DFT results

formula, symmetry, system, theory, remark, result
C11b-WSi2(110)/Cl (7.1 nm⁻²)/C11b-WSi2(110) stack, -, "listed from the bottom up, close-packed rows parallel", PBEsol + spin-orbit coupling + Landauer transport, "the same calculation in r2SCAN missed its lab check on sharp joins of pure metals; an idealized interface; sensitive to the cell, as the crystal has few channels", ASR (area-specific resistance) 11.8 fΩ m²; R̄ 61.0 %; conductance per area from the Landauer formula 0.05182 ×10¹⁵ S/m²
fcc Cu Σ11 (113)[1-10] symmetric tilt grain boundary containing S solute, -, one solute atom per 0.85 nm², r2SCAN, only its sign was checked against measurements, "Rice-Wang change in work of separation per solute atom, solute at its most stable site on either fracture surface (negative if embrittling) -2.23 eV; solute-induced change in work of separation, with the solute at its most stable site on either fracture surface -0.42 J/m²"
gas-phase dissociative ionization e⁻ + Et2S → CH3CH2SCH2 + CH3⁺ + 2 e⁻, -, parent molecule: diethyl sulfide, B2GP-PLYP-D3(BJ)//ωB97X-D3(BJ), not checked against measurements, thermochemical reaction threshold ΔE(0 K) 13.13 eV
"InGaZnO4 (amorphous, quench rate = 3 K/ps)", -, "O atom (bonded to 1 Ga and 2 Zn; 2.43 Å from the defect) at interstitial H (charge +1; as a hydroxyl; nearest metals Zn at 2.4 Å, In at 2.7 Å, Zn at 2.9 Å, Ga at 3.0 Å and Zn at 3.0 Å)", r2SCAN, "not checked against measurements; a learned potential made the glass; includes a lasting rearrangement of the glass; without the cell's charged background, about 0.2 eV higher per unit of positive charge; with the core hole its sign may differ", O 1s XPS binding energy shift (initial-state approximation) referenced to the mean of all O sites in the defect-free film -0.08 eV; initial-state chemical shift of the O 1s XPS binding energy from the same atom's defect-free value 0.21 eV
the asymmetric 35.4° grain boundary (1 -4 1)/(-11 -4 5) (Σ27) in bcc Ta, -, -, r2SCAN, -, site-to-nucleus distance of the largest interstitial site 2.10 angstrom
tetragonal ordered Ge0.25Si0.75, #115, "point defect Mo_i, an ordered alloy", DD-RSH-CAM, -, distance between Mo and its nearest neighbor Si in the +1 charge state 2.44 angstrom; distance between Mo and its nearest neighbor Si in the 0 charge state 2.43 angstrom
reaction MoH2Cp2* → MoHCp2* + H* on Mo(110) precovered with 6.8 O per nm², -, 1.75 nm² cell, RPBE//rev-vdW-DF2, -, "ETS relative to the gas-phase reactant -1.10 eV; transition-state energy relative to that on the clean surface, both referenced to the gas phase 0.89 eV"
orthorhombic NiSi, #62, point defect Cl_Si, r2SCAN, not checked against measurements, "formation energy above that of the most favorable Cl site, at the Ni-rich extreme where the formation energy of a native defect falls to zero 0.00 eV; formation energy above that of the most favorable Cl site, at the Si-rich extreme where the formation energy of a native defect falls to zero 0.42 eV; formation energy above that of the most favorable Cl site, for chemical potentials at the middle of their allowed range 0.00 eV"
SiH3(NEt2) adsorbed on bare Rh(111), -, "coverage 1.01 per nm², reacted: split into SiC4H10N (on Rh) and 3 × H (on Rh), 3 Si-H bonds opened", rev-vdW-DF2, -, d_min(Si_ads-Rh_surf) 2.29 angstrom
gas-phase protolysis Rh(Me-amd)(CO)2 + CH3OH → Rh(CH3O)(CO)2 + HMe-amd, -, "HMe-amd: N,N'-dimethylacetamidine, Me-amd: N,N'-dimethylacetamidinate", ωB97M-V//ωB97X-D3(BJ), this method missed its lab check on activation energies; the saddle lies below the separated products, enthalpic barrier at 298 K from infinitely separated reactants along the singlet reaction path 15.0 kJ/mol
bare AlN (10-10) substrate, -, "Cl atom (bonded to Al) of intact adsorbed AlCl3, coverage 1.08 per nm²", r²SCAN on r²SCAN+rVV10 geometries, "at best metastable, as a reacted form is lower", "Bader atomic charge q(Cl) in the electronic ground state -0.82 e; Cl Bader charge (core-hole state, incl. hole charge) -0.03 e; core-hole-induced increase in the adsorbate's Bader electron count (overestimates CT) 0.18"
the 180° domain wall on (11-20) in wurtzite CdSe, -, "the armchair inversion boundary, at -3% biaxial strain across the polar axis", HSE06 on r²SCAN+rVV10 geometries, not checked against measurements, "domain wall formation energy (DWE) 126.1 mJ/m²; DW migration barrier (whole wall, one step) 117.4 mJ/m²"
hydrogenated amorphous silicon carbonitride (SiCN:H) with 21% H (modelled as Si46N32C26H28), -, "one NO molecule, at one cell's lowest site, centred 2.16 Å from the nearest atom of the undisturbed glass, closest contact O to H 2.21 Å", PBE0-D3(BJ) on r²SCAN+rVV10 geometries, "not checked against measurements; the glass is a bond-switching model; the search can miss sites where the gas takes an electron or reacts; for the intact gas, which may also react with the glass", "insertion energy (from the gas phase, negative when bound) 0.00 eV"
MgCl2(10-14), -, "reaction Mg* + 2 Cl* + CF3COOH(g) → Mg vacancy + MgCl(CF3COO)(g) + HCl(g) at a top Mg atom (originally bonded to 5 Cl), 1.56 nm² cell", ωB97M-V//r²SCAN+rVV10, r2SCAN+rVV10 missed its lab check on which materials etch, total reaction energy per atom removed 3.18 eV
the gas-phase abstraction Zn(C2H5)2 + H → Zn(CH3CH)(C2H5) + H2, -, -, ωB97X-D3(BJ), -, ΔS_rxn at 298 K and 1 bar 32.9 J/(mol K); zero-point energy correction to the reaction enthalpy -8.5 kJ/mol
gas-phase dissociative ionization e⁻ + InMe(vinyl) → In(vinyl)⁺ + CH3 + 2 e⁻, -, -, r²SCAN-D4//ωB97X-D3(BJ), not checked against measurements, thermochemical reaction threshold ΔE(0 K) 8.39 eV
O vacancy near the interface of amorphous Al2O3 on the (001) surface of bixbyite In2O3, -, "0.1 Å into the amorphous Al2O3 from interface 1, at a site bonded to 2 Al + 2 In, Fermi level at the VBM of bixbyite In2O3, against O2 molecules", HISS, one site in one model; includes a wider rearrangement of the stack; not converged with the cell's size; not checked against measurements, formation energy of the +1 charge state 1.36 eV; formation energy of the 0 charge state 4.35 eV
gaseous Si(O)H⁻, -, anion of: hydridooxosilicon, ωB97M-V//ωB97X-D3(BJ), -, multiplicity of the most stable spin state 1
"amorphous SiO2 with a methylated surface, used as a model of SiOCH, having 2.8 Si-CH3 and 1.4 OH per square nanometer", -, "reaction O-H* + Ru(C6H6)(chd) → O-Ru(C6H6)(chd·H)* (Ru(C6H6)(chd) = (benzene)(1,3-cyclohexadiene)ruthenium) at a full inhibitor layer of bis(dimethylamino)dimethylsilane (bound by SiMe2(NMe2)2 + H* → SiC4H12N* + C2H7N; 0.7 per nm²), 1.45 nm² cell, gas at 10 Pa", transition-state theory on rev-vdW-DF2//r²SCAN+rVV10, not checked against measurements; a spectator ligand has slipped on or left its metal; one patch of a glass that a learned potential made; the slab may have a lower form; with estimated vibrations, "Arrhenius activation energy at 250 °C, relative to the adsorbed state 2.16 eV; base-10 logarithm of the unimolecular rate constant from the adsorbed state in s⁻¹ at 250 °C -9.3; log10 of the reverse rate constant in s⁻¹ at 250 °C -1.7; log10 of the reactive sticking coefficient at 250 °C -22.4"
monoclinic ZrO2, #14, "V_Zr–H_i complex, charge -3, atom: O with 1 H at 0.99 Å and 2 Zr at 2.09 to 2.18 Å, 1.0 Å from the defect", r2SCAN, -, ground-state q_Bader(O) -1.35 e; Δq_Bader(O) relative to the pristine bulk -0.05 e
gaseous SiOFBr, -, name: bromofluorooxosilicon, CCSD(T)//ωB97X-D3(BJ), -, vertical ionization energy 11.55 eV; adiabatic ionisation potential (AIP) 10.98 eV
gas-phase fragmentation [CBrI3]⁺ (rearranged structure) → [CBrI2]⁺ + I, -, -, ωB97M-V//ωB97X-D3(BJ), not checked against measurements, dissociation energy at 0 K 0.10 eV
conversion of adsorbed CH2CHC and adsorbed oxygen into adsorbed CHCHC and adsorbed OH on Ir(111), -, -, harmonic transition-state theory on optB88-vdW//rev-vdW-DF2, the same calculation in rev-vdW-DF2 missed its lab check on barriers, "log10 of the forward reaction rate per site in s⁻¹ at unit coverages and 200 °C -1.0; log10 of the forward reaction rate per site in s⁻¹ at unit coverages and 300 °C 1.5; log10 of the forward reaction rate per site in s⁻¹ at unit coverages and 400 °C 3.2; log₁₀(k_−1/s⁻¹), reverse step, per site with θ = 1 for each reacting adsorbate, T = 300 °C 4.9"
gas-phase dissociation SiCl2(NHMe2)⁺ → SiCl2⁺ + HNMe2, -, -, ωB97M-V//ωB97X-D3(BJ), not checked against measurements, dissociation energy at 0 K 3.23 eV